First-principles data

SbScSe$_{3}$ (P2$_{1}$/m) by r2SCAN+D3(BJ) → hole mass (harmonic mean over directions) 0.580 m_e
In$_{2}$NTi$_{6}$ (P4/mmm), Sn incorporated on the Ti sublattice ($\mathrm{Sn_{Ti}}$) (14-fold site), with 8.33% tin by r2SCAN meta-GGA → lattice constant c 8.125 Å, mean distance from the doped site to its 2 nearest neighbours 2.381 Å, change in volume per atom 3.879 %
CHf$_{3}$N$_{2}$ (P4/mmm) by DFT (PBEsol) → density of states within about 0.4 eV of the Fermi level 0.248 states/eV per atom
delta-AuSn (P63/mmc) by DFT-LDA → density of states within about 0.4 eV of the Fermi level 0.332 states/eV per atom
Co$_{6}$Ga$_{5}$Hf (Cmmm), (010) surface plane, 6.1 Å thick film by DFT (PBEsol) → surface energy 1.8 J/m2
Zr2PtGe2 (P4/mbm), neutral Pt vacancy, 30-atom cell by vdW-DF-cx (remark: doubtful: the average over energy may be far from the value at the Fermi level itself, and can even change the other way) → density of states within about 0.4 eV of the Fermi level 0.539 states/eV per atom
tetragonal Mo1 Rh1 Zr2 (P4/mmm, No. 123), lead atom occupying a molybdenum lattice site, 1 out of 8 by MACE-MPA-0 (machine-learned potential) → substitution energy 0.3 eV
Zn3Cd2SeSTe3 (No. 8) by r2SCAN meta-GGA → density 5.432 g/cm³, mean distance to the nearest neighbour 2.566 Å, lattice constant a 35.25 Å, lattice constant b 4.288 Å, lattice constant c 7.418 Å, β of the conventional cell 94.10 °